Calculated properties

RPBE run on adsorbed Al monomer on Ag(111) stretched biaxially by 3% (remark: the same calculation in r2SCAN+rVV10 missed its lab check on metal adatoms) finished: adatom adsorption energy E_ads (gas-phase atom as zero, negative if bound) = -2.134 eV